Simulation summary

Task: estimate the hybrid DFT (HSE06) result for Ti substituting for V (next to 1 Al, 7 Cr and 6 V) in V6Cr5Al (C2/m) (1 in 12) (remark: doubtful: the cells may differ in a second way, such as a distortion that only some of them made, so their differences needn't come from the stated change).
Answer: DOS within ~0.4 eV of E$_{F}$ 0.537 states/eV per atom

Q: What does hybrid DFT (HSE06) give for the orthorhombic NiCuAl(001) surface (Cmcm, no. 63) (9.5 Å thick film)?
A: The calculated energy band gap is 0.00 eV.

Q: What does DFT-PBEsol give for the monoclinic Pd$_{2}$Cu$_{2}$Sn(110) surface (C2/m, no. 12) (10.1 Å thick film)?
A: The E$_{surf}$ is 1.62 J m⁻².

Task: estimate the DFT (LDA) result for Li substituting for Zn in Cd3ZnSe4 (P-43m) (1 in 4).
Answer: ΔE$_{sub}$ -0.17 eV

Q: What does DFT (LDA) give for Au substituting for Cd in Cu2CdSiSe4 (Pmn21) (1 in 4) (remark: doubtful: it includes the strain energy of another functional's geometry)?
A: The ΔE$_{sub}$ is 1.37 eV.

Task: estimate the vdW-DF2 result for the cubic MgIrRhAl(110) surface (F-43m, no. 216) (4.3 Å thick film).
Answer: DOS within ~0.2 eV of E$_{F}$ 1.077 states/eV per atom

Q: What does DFT (r2SCAN) give for Lu on the Zr site in tetragonal ZrS (zirconium monosulfide) (P4/nmm, no. 129) (on 1 of 16 sublattice sites)?
A: The DOS within ~0.4 eV of E$_{F}$ is 0.571 states/eV per atom.

Task: estimate the DFT-PBEsol result for the orthorhombic NbSiC$_{2}$(100) surface (Pmn2$_{1}$, no. 31) (7.9 Å thick film).
Answer: DOS within ~0.2 eV of E$_{F}$ 0.371 states/eV per atom

Task: estimate the DFT-PBEsol result for Fe on the Al site in monoclinic CoPtNiAl (Cm, no. 8) (on 1 of 9 sublattice sites).
Answer: ΔE$_{sub}$ 0.50 eV

Q: What does WC give for tetragonal Sc$_{3}$CoAu$_{2}$ (P4/mmm, no. 123)?
A: The DOS within ~0.4 eV of E$_{F}$ is 0.757 states/eV per atom, the electron spin polarization in an energy window around E$_{F}$ is 2.55 % and the largest local spin magnetic moment μ$_{spin}$ is 0.697 μ_B.

Task: estimate the HISS result for the tetragonal ordered PdGe$_{0.5}$Si$_{0.5}$(110) surface (P4mm, no. 99) (9.6 Å thick film).
Answer: calculated energy band gap 0.00 eV

Task: estimate the DFT (LDA) result for a neutral P-site vacancy (6-fold site) in hexagonal ZrFe$_{6}$P$_{4}$ (P-6m2, no. 187) (pure-element reservoirs, 33-atom supercell) (remark: doubtful: it includes the strain energy of another functional's geometry).
Answer: formation enthalpy 4.76 eV

Task: estimate the r²SCAN+SOC result for the tetragonal YAgS$_{2}$(001) surface (P-42$_{1}$m, no. 113) (8.2 Å thick film).
Answer: electron affinity 3.28 eV

Task: estimate the DFT (r2SCAN) result for neutral antisite As on the Rh sublattice (4-fold site) in hexagonal SrRh$_{6}$SbAs$_{3}$ (P-6m2, no. 187) (calculated in a cell of 33 atoms).
Answer: DOS within ~0.4 eV of E$_{F}$ 0.482 states/eV per atom

Task: estimate the DFT-PBEsol result for neutral antisite Pd on the Si sublattice in triclinic Pd$_{8}$Si$_{2}$S (P-1, no. 2) (pure-element reservoirs, 33-atom supercell) (remark: doubtful: it relaxed to a cell whose proportions differ from the given one's by over 8%).
Answer: formation enthalpy 3.16 eV

Q: What does OFR2 give for Sc on the Zr site in tetragonal Zr$_{2}$AuGe$_{2}$ (P4/mbm, no. 127) (on 1 of 12 sublattice sites) (remark: doubtful: it includes the strain energy of another functional's geometry)?
A: The ΔE$_{sub}$ is -0.43 eV.